Task: estimate the HSE06 result for the Al-Ga compound Al$_{4}$Ga [No. 87].
Answer: formation enthalpy 0.03 eV/atom

Q: What does r²SCAN give for TaNbC$_{2}$ (tantalum niobium carbide) [No. 59]?
A: The formation enthalpy is -0.72 eV/atom.

Task: estimate the r2SCAN+rVV10 result for Nb2NiSi2 [Immm].
Answer: formation enthalpy -0.78 eV/atom

Task: estimate the MACE-MPA-0 (machine-learned potential) result for HfNbCSn [No. 186].
Answer: formation enthalpy -0.65 eV/atom

Q: What does GGA-PBEsol give for Al$_{4}$TiO$_{8}$ (aluminum titanium oxide) [No. 12]?
A: The formation enthalpy is -3.07 eV/atom.

Task: estimate the r²SCAN result for In$_{3}$Ga$_{3}$Sb$_{5}$As [No. 156].
Answer: formation enthalpy -0.24 eV/atom

Task: estimate the LDA result for Cs$_{2}$SnS$_{2}$O$_{8}$ [No. 166].
Answer: formation enthalpy -2.01 eV/atom

Q: What does HSE06 give for Pb$_{5}$S$_{2}$Se$_{2}$Te [No. 160]?
A: The formation enthalpy is -0.55 eV/atom.

Q: What does LDA give for SrPd2P2 [P4/mmm]?
A: The formation enthalpy is -0.90 eV/atom.

Q: What does GGA-PBEsol give for the Ag-Cu-In compound Ag$_{2}$CuIn [No. 139]?
A: The formation enthalpy is 0.01 eV/atom.

Q: What does HSE06 give for C2InSiZr4 [P-6m2] (remark: doubtful: it includes the strain energy of another functional's geometry)?
A: The formation enthalpy is -0.87 eV/atom.

Task: estimate the r²SCAN result for MgRuAl [Pmmm].
Answer: formation enthalpy -0.29 eV/atom